{"compound": "RhAl", "space_group": "Pm-3m", "system": "Co migration by the vacancy mechanism, on Rh's site, paired with a vacancy of Rh", "method": "RPBE on r²SCAN geometries", "magnetic moment of Co at the transition state [μ_B]": 0}